{"compound": "reaction Ir(MeCp)(chd)* + O* → Ir(cyclo[CH2CHCHCHCHCH])(MeCp)* + OH* on Ir(211) precovered with 7.7 O per nm²", "system": "1.82 nm² cell, chd: 1,3-cyclohexadiene", "method": "optB88-vdW//rev-vdW-DF2", "remark": "the same calculation in rev-vdW-DF2 missed its lab check on clean surfaces' barriers; the barrier may be far too high, as the path may not begin at the reactant's lowest pose; it binds differently on the clean surface; the clean surface's cell may differ in width", "change in transition-state energy from the clean surface, with both energies relative to the gas [eV]": 3.41}
{"compound": "diamond cubic Si", "space_group": "Fd-3m", "system": "Bi on Si's site next to Pt on Si's site, net spin 0 μB at charge +1 and 1 μB at charge 0", "method": "r2SCAN", "remark": "the spin is unsure", "ΔQ (+1/0) [amu^½ Å]": 7.23, "ΔR_max between charge states +1 and 0 [angstrom]": 0.34}
{"compound": "zinc blende Al0.75Sc0.25N with Mg on 8.33% of the cation sites and Hf on 8.33% of the cation sites", "system": "stress-free, one quasi-random Al28Sc12Hf4Mg4N48 cell", "method": "PBEsol", "remark": "not checked against measurements", "a [angstrom]": 4.567}
{"compound": "cubic boron nitride", "space_group": "F-43m", "system": "Mn incorporated on the B sublattice (MnB), M_tot = 1 μ_B at q = +1, M_tot = 2 μ_B at q = 0, metastable state at q = 0", "method": "DD-r2SCAN", "remark": "a lower electronic state was found", "(+/0) CTL above the VBM [eV]": 2.52, "(+/0) CTL below the CBM [eV]": 4.16}